{"compound": "BaAl4O7", "space_group": "P63/m", "method": "HISS", "theoretical band gap [eV]": 7.39}